1. B_Si at the (114)[1-10] symmetric tilt grain boundary in C11b WSi2, substituting for Si 0.5 Å from the boundary plane, one solute atom per 0.82 nm²: r²SCAN (remark: not checked against measurements) E_seg relative to a substitutional site in bulk WSi2 (negative if bound) -1.26 eV
2. substitutional Al on Si sites at the WSi2(110)/TiN(111) interface (tetragonal WSi2, Ti-terminated TiN), one solute atom per 0.71 nm², matched at 4:9 surface cells, rotated by 0.2°, TiN strained by 1.2% and 0.4%: GGA-PBEsol (remark: not checked against measurements; an idealized interface, with no sites tried inside the TiN) lowest segregation energy, referenced to a substitutional site in bulk WSi2 (negative values favour segregation) 0.05 eV